Simulation summary

MgB4 (magnesium tetraboride) (space group Pnma) / r2SCANh / calculated band gap Eg 0.81 eV